[one-shot HSE06 on r²SCAN+rVV10 orbitals and geometries] a free-standing (111) film of 5 cation layers cut from polar orthorhombic (Pca21) ZrO2, polar axis c, with 4 × (O replaced by 2 F) on each face per 46 Å² cell (remark: not checked against measurements; includes the effect of the field from its faces' net charge): area-normalized excess energy ΔE/2A (average of both faces, relative to the crystal and free HF and H2O at 0 K) = -1.068 J/m², total energy referenced to the monoclinic (P21/c) bulk crystal and isolated HF and H2O at T = 0 K = -242.5 meV per cation, oxygen-to-fluorine substitution energy of the bare film per O replaced by 2 F (reactant HF, byproduct H2O, negative if favorable) = -1.652 eV